Calculated properties

optB88-vdW predicts that the BaPb3(0001) surface (R-3m, #166) (14.2 Å thick layer) has a work function of 3.4 eV.
HISS predicts that the SrLa2Sn2(100) surface (P4/mbm, #127) (13.5 Å thick layer) has a work function of 3.6 eV.
WC predicts that the Ca3Pt4Ga2(010) surface (C2/m, #12) (4.2 Å thick layer) has a work function of 3.2 eV.
DFT (LDA) predicts that a (10-10) slab of RuZn2Si (film thickness ~10 Å, plane indexed on the ordered lattice, Co replacing the outermost Ru atoms) has a work function of 4.2 eV.
DFT-PBEsol gives the (100) surface of Cu2Ge3O8 (C2/m) (9.6 Å film) (remark: not the ground state) a work function of 6.1 eV.
DFT-PBEsol predicts that a (100) slab of FeCo4Ge (film thickness ~15 Å, plane indexed on the ordered lattice, Ni replacing the outermost Co atoms) has a work function of 4.6 eV.
DFT-PBEsol gives the Pd2PtSn2(100) surface (Cmc21, #36) (6.5 Å thick layer) a work function of 4.6 eV.
r2SCAN+SOC predicts that the Mg4Sc3Ag(110) surface (P4/mmm, #123) (7.4 Å thick layer) has a work function of 3.9 eV.
r2SCAN+D3(BJ) gives a sheet of MnCoS2 (P-4m2) (1 layer) a work function of 5.0 eV.
DFT (LDA) predicts that the (010) surface of Ti5Sb (Cmmm) (6.5 Å film) has a work function of 4.0 eV.
DFT-r2SCAN gives the PtAg3(010) surface (C2/m, #12) (5.7 Å thick layer) a work function of 4.4 eV.
DFT (LDA) gives a S(N) center (3-fold site) in a sheet of W2N3 (ditungsten trinitride) (1 of 21 replaced) (remark: doubtful) a work function of 7.3 eV.
DFT (LDA) gives the La2Co2Ge2N(010) surface (C2/m, #12) (5.9 Å thick layer) a work function of 3.8 eV.
PBEsol+SOC gives the (11-20) surface of Li2UN2 (P-3m1) (5.2 Å film) (remark: doubtful) a work function of 3.0 eV.
DFT-HSE06 predicts that the (100) surface of La3Fe2N3P2 (I4/mmm) (5.6 Å film) (remark: doubtful: the cells may differ in a second way, such as a distortion that only some of them made, so their differences needn't come from the stated change) has a work function of 2.7 eV.
r2SCAN+rVV10 predicts that the BaPd2P4(100) surface (I4/mmm, #139) (13.6 Å thick layer) has a work function of 4.3 eV.
DFT-r2SCAN gives the Au5Ag2(110) surface (C2/c, #15) (9.3 Å thick layer) a work function of 5.0 eV.
DFT (LDA) gives a sheet of Hf2Ti2Se5Te3 (Pm) (2 layers) (remark: doubtful) a work function of 5.3 eV.
DFT-HSE06 predicts that the MoMn2B4(100) surface (Immm, #71) (4.5 Å thick layer) (remark: doubtful) has a work function of 5.0 eV.
TM predicts that the ordered La2Br2.5Cl0.5(010) surface (C2/m, #12) (8.0 Å thick layer) has a work function of 2.6 eV.
GAM gives the ZrIrP(100) surface (Pnma, #62) (16.2 Å thick layer) a work function of 4.4 eV.
DFT-r2SCAN predicts that the BaAu4As2(100) surface (C2/m, #12) (12.0 Å thick layer) has a work function of 3.9 eV.
DFT-PBEsol predicts that the HfFeGe(100) surface (I4/mmm, #139) (7.5 Å thick layer) has a work function of 4.5 eV.
DFT-HSE06 predicts that a (11-20) film of SrAgCu (about 11 Å thick) has a work function of 3.0 eV.